Computed values

- gas-phase reaction Al(CH3CH2CH2CH2)(CH3)2 → Al(CH3) + CH3CH2CH2CH2CH3: optB88-vdW//PBE0-D3(BJ) (remark: not checked against measurements) heat of reaction, ΔH, at 298 K 133.7 kJ/mol
- clean Cu(100) single-crystal surface, ordered monolayer of the phosphonic acid C11H25O3P (R-PO(OH)2 → RPO3H* + ½ H2, R = undecyl): r²SCAN+rVV10 on rev-vdW-DF2 geometries (remark: not checked against measurements; a small difference, which magnifies errors) reaction energy per additional molecule as coverage goes from 3.94 to 4.51 nm⁻² (negative if favourable) -4.2 eV
- gas-phase dissociative ionization e⁻ + InMe2(OPh) → InMe2 + OPh⁺ + 2 e⁻: ωB97M-V//ωB97X-D3(BJ) (remark: not checked against measurements) thermochemical reaction threshold ΔE(0 K) 11.44 eV
- gas-phase reaction SiMe3(OMe) + NH3 → SiMe2(NH2)(OMe) + CH4: PBE0-D3(BJ) (remark: not checked against measurements; the barrier from the reactants' complex may be much higher) one-step activation enthalpy at 298 K relative to the separated reactants 185.5 kJ/mol, ΔS^‡ of the elementary step at 298 K and 1 bar, vs. separated reactants -154 J/(mol K)
- isolated magnesium atom on a free-standing hexagonal BN monolayer with a quadruple vacancy, formed by removing one B atom and the three atoms bonded to it: rev-vdW-DF2 on r²SCAN+rVV10 geometries (remark: the same calculation in r2SCAN+rVV10 missed its lab check) E_b at the lowest-energy site, relative to the free atom (positive = bound) 0.20 eV, transition-state energy for penetration relative to the free atom 0.81 eV, energy relative to an adatom on the pristine sheet at its deepest site -0.05 eV, saddle-point energy for permeation through the sheet, relative to an adatom on the pristine sheet 0.96 eV
- chlorine-covered 2×1 silicon (001) surface, band of the umbrella of GeH3 bonded to Ge (one mode per cell) at the reacting site after the step GeH4(g) + Cl* → GeH3* + HCl(g) (at a surface Ge atom next to Si), 2.4 nm² cell: DFT (PBEsol) (remark: the product may have lower forms) vibrational frequency in the harmonic approximation 707 cm-1
- Mo atom inserted into amorphous SiOCN containing 11% H, charge +2, Fermi level at mid-gap, mean over cells' lowest sites: DD-PBE0 on r²SCAN geometries (remark: not checked against measurements; the glass is a bond-switching model; the glass settled further in some cells; this method may prefer other sites) solution energy relative to a free molybdenum atom -0.65 eV
- clean (0001) facet of Ru, inhibitor layer of pentanenitrile (bound by BuCN → C5H8N* + ½ H2), 1.57 nm² cell, 0.6 molecules per nm²: r²SCAN+rVV10 van der Waals footprint of the molecules as a fraction of the surface area 0.22, diameter of the widest gap between adsorbed molecules 9.1 angstrom, average elevation of the molecules' outermost atoms above the surface 4.0 angstrom
- unsupported 3-cation-layer Hf0.5Zr0.5O2 (-111) slab cleaved from the monoclinic P21/c phase, Hf and Zr in alternate planes, in-plane lattice relaxed, with areas as cut, bare: HSE06 on r²SCAN+rVV10 geometries (remark: not checked against measurements; the k-mesh can miss a band edge) electron affinity from the bulk CBM, averaged over both surfaces 2.55 eV
- Si vacancy on Mo/Si-terminated A15 Mo3Si(211), ideal cut, lowest-energy termination: DFT (r2SCAN) (remark: not checked against measurements; a lower path may exist; this ideal face wouldn't be stable in equilibrium) jump attempt frequency across [01-1] in Vineyard's harmonic transition state theory 26 THz, TS imaginary frequency, magnitude, across [01-1] 3.3 THz
- pair of neutral Cr and Hg atoms in vacuum, lowest electronic state found, relative to the separate atoms: scalar-relativistic Hartree-Fock (remark: not checked against measurements) energy relative to the separated atoms at R = 0.7 Å 760.5 eV, energy relative to the separated atoms at R = 0.8 Å 447.0 eV, energy relative to the separated atoms at R = 0.9 Å 275.7 eV, energy relative to the separated atoms at R = 1 Å 176.5 eV, energy relative to the separated atoms at R = 1.1 Å 116.7 eV, energy relative to the separated atoms at R = 1.2 Å 79.78 eV
- gas-phase HOCO⁺ production via e⁻ + CO(OH)2 → HOCO⁺ + OH + 2e⁻, parent molecule: carbonic acid: CCSD(T)//ωB97X-D3(BJ) thermochemical reaction threshold ΔE(0 K) 12.78 eV